Calculated properties

1. tetragonal YCuNiGe2 (#119): WC mean atomic volume 16.2 Å^3/atom
2. tetragonal Ba2CoLiN (#123): HSE06 incompressibility 49 GPa
3. orthorhombic CdP2 (cadmium diphosphide) (#33): optB88-vdW hole effective mass (harmonic mean over directions) 0.539 mₑ
4. orthorhombic Ba2AgPd3Zn4 (#21): PBEsol formation enthalpy -0.39 eV atom⁻¹
5. trigonal PbAg2C2O6 (#147): r2SCAN (remark: doubtful: it includes the strain energy of another functional's geometry) formation enthalpy -1.09 eV atom⁻¹
6. monoclinic SrBa2YTe4 (#10), on the lattice of SrCa2YTe4: PBEsol DOS within ~0.2 eV of E_F 0.253 states/eV per atom, polycrystalline shear modulus in the Voigt-Reuss-Hill approximation 28.90 GPa, isotropic Young's modulus in the Voigt–Reuss–Hill (VRH) scheme 76.63 GPa, Poisson's ratio (Voigt–Reuss–Hill average) 0.326, speed of sound (longitudinal, polycrystalline) 4.177 km/s, aggregate shear-wave velocity V_S 2.123 km/s
7. monoclinic ordered ZrPtSe2.5Te1.5 (#6), +1.6% uniaxial strain along [100]: r2SCAN DOS within ~0.4 eV of E_F 0.226 states/eV per atom
8. double perovskite tricalcium tungstate, +2.4% uniaxial strain along [100]: PBEsol median of the optical transition energies 7.505 eV, strain energy per atom 3.490 meV atom⁻¹, uniaxial normal stress (compression negative) 3.865 GPa